- AlCo4Hf3 [R-3m], using the Hf3Ru4Al cell parameters: DFT (LDA) density of states within about 0.2 eV of the Fermi level 0.877 states/eV per atom, spin polarisation near the Fermi level -13.72 %, largest spin moment on one atom 0.621 μB
- HfPbS3 [R3m]: hybrid DFT (HSE06) calculated band gap 1.52 eV